Computed values

| Formula | Space group | Case | Theory | Seebeck coefficient at 900 K (doping 1e+18 per cm³) [μV/K] | Seebeck coefficient at 900 K (doping 1e+19 per cm³) [μV/K] | Seebeck coefficient at 900 K (doping 1e+20 per cm³) [μV/K] |
|---|---|---|---|---|---|---|
| MgHgTe2 | P-4m2 | electrons | HSE06 + SOC | -372 | -193 | -107 |